## cubic Laves phase HfMo₂
r²SCAN results
permittivity at 633 nm (ε1): 2.4
permittivity at 633 nm (ε2): 41

## Ca₄Ag₂O (I4/mmm)
r²SCAN results
mean Bader basin volume (Ca): 15.5 Å³
mean Bader basin volume (Ag): 46.3 Å³
mean Bader basin volume (O): 16.7 Å³

## KTl₂SbCl₆ (R3)
r2SCAN+rVV10 results
mean Bader charge (K): 0.85 e
mean Bader charge (Tl): 0.77 e
mean Bader charge (Sb): 1.72 e
mean Bader charge (Cl): -0.68 e

## Tm2ZnS4 (Pnma)
HSE results
remark: 4f levels left out
computed band gap: 3.4 eV
experimental value: band gap 3.6 eV (olivine type)

## Na2DyIO6 (P21/c)
r²SCAN results
electron effective mass: 0.70 m_e

## Hf₂Pd₄Au₃ (C2/m)
r²SCAN results
mean Bader basin volume (Hf): 12.5 Å³
mean Bader basin volume (Pd): 16.8 Å³
mean Bader basin volume (Au): 19.0 Å³

## Sr₃NiPtO₆ (R-3c)
r2SCAN+U results
electrons per atom (filled shells, Ni 3d): 8.2
band centre from the valence band top (filled shells, Ni 3d): -3.46 eV
electrons per atom (filled shells, Pt 5d): 7.6
band centre from the valence band top (filled shells, Pt 5d): -3.82 eV
electrons per atom (filled shells, O 2p): 5.2
band centre from the valence band top (filled shells, O 2p): -2.78 eV

## Am2Ge2O7 (Fd-3m)
r²SCAN results
bulk modulus: 202 GPa

## GdPtF₇ (P2₁/c)
r²SCAN results
electrons per atom (filled shells, Gd 5d): 0.9
band centre from the valence band top (filled shells, Gd 5d): -3.91 eV
electrons per atom (filled shells, Gd 4f): 7.0
band centre from the valence band top (filled shells, Gd 4f): -2.27 eV
electrons per atom (filled shells, Pt 5d): 7.3
band centre from the valence band top (filled shells, Pt 5d): -3.19 eV

## Y₂Au₂Al₃ (C2/m)
r²SCAN results
plasma frequency: 3.51 eV
rms Fermi velocity: 5.68 ×10⁵ m/s
resistivity times mean free path: 23.7 ×10⁻¹⁶ Ω m²
lowest plasma frequency: 2.78 eV
highest plasma frequency: 3.98 eV
resistivity times mean free path along best axis: 18.3 ×10⁻¹⁶ Ω m²

## Pt2Cu (Cmcm)
r²SCAN results
interband ε2 (0.5 eV): 121
interband ε2 (0.75 eV): 76
interband ε2 (1 eV): 62
interband ε2 (1.25 eV): 55
interband ε2 (1.5 eV): 45
interband ε2 (2 eV): 25

## HoIrSi3 (I4mm)
r²SCAN results
interband ε2 (0.5 eV): 26
interband ε2 (0.75 eV): 26
interband ε2 (1 eV): 35
interband ε2 (1.25 eV): 24
interband ε2 (1.5 eV): 24
interband ε2 (2 eV): 24

## Pb4IF7 (Cmcm)
r2SCAN shifted to the HSE06 gap results
refractive index at long wavelengths: 2.01
electronic permittivity: 4.04
refractive index at 589 nm: 2.07
birefringence at long wavelengths: 0.046
birefringence at 589 nm: 0.060
Abbe number: 21

## ordered Hf₃In₀.₇₅Al₀.₂₅ (P4/mmm)
r²SCAN results
states at Fermi level with spin-orbit coupling: 0.77 per eV per atom

## Ni₂GeS₃ (Cc)
r²SCAN results
mean Bader basin volume (Ni): 12.5 Å³
mean Bader basin volume (Ge): 14.6 Å³
mean Bader basin volume (S): 21.0 Å³

## GaPaCl₅ (C2/c)
r2SCAN+rVV10 results
mean Bader basin volume (Ga): 25.9 Å³
mean Bader basin volume (Pa): 19.8 Å³
mean Bader basin volume (Cl): 33.9 Å³

## Y2RhIr3Ge4 (P-4m2)
r²SCAN results
volume: 18 Å³/atom

## C13H13F3O2 (P-1)
r2SCAN+rVV10 results
electron density of states mass: 16 m_e
effective density of conduction states at 300 K: 1.6e+21 per cm³
distance to the next conduction band: 0.00 eV
hole mass: 13 m_e
hole density of states mass: 9.6 m_e
effective density of valence states at 300 K: 7.5e+20 per cm³

## Ca₃YS₄ (Cmmm)
r²SCAN results
interband ε2 (0.5 eV): 0.06
interband ε2 (0.75 eV): 0.03
interband ε2 (1 eV): 1.4
interband ε2 (1.25 eV): 0.88
interband ε2 (1.5 eV): 0.51
interband ε2 (2 eV): 0.32

## NbCuSi₂ (P4/nmm)
r²SCAN results
absorption of a small sphere in water (400 to 700 nm): 8.6 μm²/μm³
absorption of a small sphere in water (700 to 1350 nm): 3.1 μm²/μm³

## C₅H₆N₂S (C2/c)
r2SCAN+rVV10 results
bulk over shear modulus: 2.06
longitudinal sound speed: 3.90 km/s
transverse sound speed: 2.12 km/s
mean sound speed: 2.36 km/s
Debye temperature: 327 K
minimum lattice thermal conductivity: 0.98 W/(m K)

## CaGa₂O₄ (Pna2₁)
HSE results
computed band gap: 4.9 eV

## CuMg₃₀MnO₃₂ (P4/mmm)
HSE results
sizes of the largest moments within atomic spheres (Mn): 4.15 μB
sizes of the largest moments within atomic spheres (Cu): 0.70 μB

## Zr₂WPd (P4/mmm)
r²SCAN results
states at Fermi level with spin-orbit coupling: 0.63 per eV per atom

## PuVO₅ (C2/c)
r2SCAN+U results
volume: 16 Å³/atom

## RbTlOsCl₆ (C2)
HSE results
computed least direct gap: 1.56 eV

## NbV₃W₂ (Cmmm)
r²SCAN results
electrons per atom (filled shells, Nb 4d): 4.4
band centre from the Fermi level (filled shells, Nb 4d): -1.87 eV
electrons per atom (filled shells, V 3d): 3.9
band centre from the Fermi level (filled shells, V 3d): -1.48 eV
electrons per atom (filled shells, W 5d): 5.0
band centre from the Fermi level (filled shells, W 5d): -2.15 eV

## Cu₅Zn₄ (I4/mmm)
r²SCAN results
formation energy: -0.1 eV/atom

## C₂₄H₂₆N₄O₆S₂ (P-1)
r2SCAN+rVV10 results
electron density of states mass: 14 m_e
effective density of conduction states at 300 K: 1.3e+21 per cm³
distance to the next conduction band: 0.14 eV
hole mass: 2.2 m_e
hole density of states mass: 6.5 m_e
effective density of valence states at 300 K: 4.1e+20 per cm³

## SrPdBi (P6₃/mmc)
r2SCAN+rVV10 results
unscreened plasma energy of free electrons: 4.27 eV
least unscreened plasma energy over polarisations: 1.88 eV
lowest plasmon: 1.67 eV
width of clear window above plasmon: 0.00 eV
sunlight absorbed by an opaque piece: 51 %
daylight through a 10 nm film: 37 %

## MgV3I8 (C2/m)
r2SCAN+U+rVV10 results
electron mass (along b): 2.0 m_e
electron mass (at 20° from the normal to the ab plane): 3.4 m_e
electron mass (at 20° from a): 42 m_e

## MgNi4Si2 (I4/mcm)
r²SCAN results
colour CIELAB (L*): 76
colour CIELAB (a*): 3
colour CIELAB (b*): 12
colour CIELAB (C*): 12